When one impact of a neutral 6.8 eV Xe atom on bare Pt(111) (incident at 45° from the normal, on a line that passes 1.09 Å from Pt at the top and 1.00 Å from Pt at the top, slab at 0 K, depths below the host's highest atom, negative above it) is calculated with r2SCAN molecular dynamics (remark: one trajectory, not a mean), the ΔE_pot(t = 118.5 fs) is 3.09 eV, the ΔE_pot(t = 142 fs) is 1.61 eV, the ΔE_pot(t = 200 fs) is 1.68 eV, the ΔE_pot(t = 227.9 fs) is 1.98 eV, the ΔE_pot(t = 255.7 fs) is 1.72 eV and the ΔE_pot(t = 311.6 fs) is 1.39 eV. When the recoil ejection of O from the surface of SiO2(101) (α-cristobalite) with a surface F density of 4.9 nm⁻² (O atom 1.42 Å below the topmost atom, with 2 O-Si bonds to the surface, 11.92 eV recoil along the outward surface normal, 1.63 nm² cell, 0 K, single trajectory) is calculated with r2SCAN molecular dynamics, the ΔE_pot(t = 92.49 fs) is 9.55 eV and the ΔE_pot(t = 128.42 fs) is 9.64 eV. We ran r2SCAN molecular dynamics on the recoil ejection of SiH2 from the surface of (111) face of silicon with every top atom singly terminated by hydrogen and a subsequent HCl loading of 1.7 nm⁻² (single 6.658 eV recoil event, entire SiH2 fragment knocked perpendicularly away from the surface, initially held by 2 Si–Si bonds with its Si atom 0.93 Å lower than the highest atom, lateral cell area 1.15 nm², 0 K) and found that its ΔE_pot(t = 8.31 fs) is 0.76 eV, its ΔE_pot(t = 17.41 fs) is 2.17 eV, its ΔE_pot(t = 27.21 fs) is 3.60 eV, its ΔE_pot(t = 41.74 fs) is 4.80 eV and its ΔE_pot(t = 64.78 fs) is 5.56 eV. We ran r2SCAN molecular dynamics on one impact of a neutral 5 eV Ar atom on graphite(0001) (incident at 60° from the normal, on a line that passes 1.79 Å from C at the top and 1.37 Å from C at the top, slab at 0 K, depths below the host's highest atom, negative above it) (remark: the total energy wasn't well conserved; one trajectory, not a mean) and found that its ΔE_pot(t = 1.3 fs) is -0.03 eV, its ΔE_pot(t = 15.6 fs) is 0.02 eV, its ΔE_pot(t = 28.6 fs) is 0.17 eV, its ΔE_pot(t = 41.6 fs) is 0.48 eV, its ΔE_pot(t = 57.2 fs) is 0.96 eV and its ΔE_pot(t = 59.8 fs) is 1.00 eV. When the recoil ejection of Al from the surface of bare RuAl(110) (kick along the outward normal to the Al atom, which has 6 Al-Ru and 4 Al-Al bonds to the surface and lies 0.01 Å below the highest atom, 1.00 nm² cell at 0 K, one trajectory after a recoil of 7.821 eV) is calculated with r2SCAN molecular dynamics, the ΔE_pot(t = 67.28 fs) is 5.95 eV, the ΔE_pot(t = 80.96 fs) is 6.32 eV and the ΔE_pot(t = 100.01 fs) is 6.67 eV. We ran r2SCAN molecular dynamics on one impact of a neutral 25 eV Ar atom on bare Si0.5Ge0.5(100), with buckled dimers (p(2×2)) (incident along the normal, aimed at a point 0.1 Å from the middle of the widest gap between the top atoms, on a line that passes 0.51 Å from Ge 2.9 Å below the top and 1.52 Å from Ge 4.3 Å below the top, slab at 0 K, depths below the host's highest atom, negative above it) (remark: one trajectory, not a mean) and found that its ΔE_pot(t = 39.6 fs) is 15.57 eV, its ΔE_pot(t = 43.7 fs) is 12.54 eV, its ΔE_pot(t = 66.9 fs) is 8.82 eV, its ΔE_pot(t = 107.3 fs) is 11.49 eV, its ΔE_pot(t = 142.5 fs) is 14.02 eV and its ΔE_pot(t = 165.4 fs) is 13.30 eV. We ran r2SCAN molecular dynamics on the recoil ejection of O from the surface of (100)-oriented TiN with 5.6 × 10¹⁴ oxygen atoms/cm² added to its bare surface (PKA: outermost O with 2 O–Ti bonds to the surface, E_PKA = 9.942 eV, direction: outward normal, cell: 0.71 nm², temperature: 0 K, one trajectory) and found that its ΔE_pot(t = 5.08 fs) is 1.93 eV, its ΔE_pot(t = 11.17 fs) is 5.05 eV, its ΔE_pot(t = 17.88 fs) is 6.72 eV, its ΔE_pot(t = 27.99 fs) is 7.79 eV, its ΔE_pot(t = 40.73 fs) is 8.63 eV and its ΔE_pot(t = 53.53 fs) is 8.84 eV. When one impact of a neutral 8 eV He atom on W(100) without adsorbates (θ = 0° from the surface normal, impact parameter b = 1.45 Å (W, top layer) and 1.35 Å (W, depth 1.5 Å), T_slab = 0 K, depth = 0 at the topmost host atom, negative above) is calculated with r2SCAN molecular dynamics (remark: one trajectory, not a mean), the ΔE_pot(t = 0.7 fs) is 0.04 eV, the ΔE_pot(t = 4 fs) is 0.14 eV, the ΔE_pot(t = 7.3 fs) is 0.40 eV, the ΔE_pot(t = 10.8 fs) is 1.00 eV, the ΔE_pot(t = 14.5 fs) is 2.77 eV and the ΔE_pot(t = 15.3 fs) is 3.20 eV. We ran r2SCAN molecular dynamics on one impact of a neutral 35 eV Ar atom on Mo(110) without adsorbates (θ = 0° from the surface normal, impact parameter b = 0.87 Å (Mo, top layer) and 0.84 Å (Mo, depth 2.1 Å), T_slab = 0 K, depth = 0 at the topmost host atom, negative above) (remark: one trajectory, not a mean) and found that its ΔE_pot(t = 29.3 fs) is 14.16 eV, its ΔE_pot(t = 38.1 fs) is 12.85 eV, its ΔE_pot(t = 59.6 fs) is 9.78 eV, its ΔE_pot(t = 69 fs) is 11.80 eV, its ΔE_pot(t = 78.2 fs) is 14.48 eV and its ΔE_pot(t = 96.6 fs) is 14.08 eV. We ran r2SCAN molecular dynamics on one impact of a neutral 25 eV H atom on bare (-111)-oriented monoclinic HfO2 surface (incident at 90° to the surface plane, undeflected path 0.80 Å from O and 1.59 Å from Hf, respectively 1.2 and 1.2 Å beneath the highest host atom, depth positive below that atom, target temperature 0 K) (remark: one trajectory, not a mean) and found that its ΔE_pot(t = 0.1 fs) is -0.05 eV, its ΔE_pot(t = 1 fs) is -0.10 eV, its ΔE_pot(t = 1.9 fs) is -0.13 eV, its ΔE_pot(t = 2.9 fs) is 0.07 eV, its ΔE_pot(t = 3.8 fs) is 1.00 eV and its ΔE_pot(t = 4.7 fs) is 3.90 eV.